Calculated properties

Calculations on gaseous GaMe(NCO) (name: (isocyanato)(methyl)gallium) with G0W0@ωB97X-D3(BJ)//ωB97X-D3(BJ) (remark: not checked against measurements) yield an ionization energy of occupied level 7, counted from the highest, degenerate levels grouped of 15.4 eV, an ionization energy of occupied level 8, counted from the highest, degenerate levels grouped of 16.5 eV, an ionization energy of occupied level 9, counted from the highest, degenerate levels grouped of 17.5 eV, an ionization energy of occupied level 10, counted from the highest, degenerate levels grouped of 22.6 eV, an ionization energy of occupied level 11, counted from the highest, degenerate levels grouped of 26.7 eV and an ionization energy of occupied level 12, counted from the highest, degenerate levels grouped of 28.2 eV.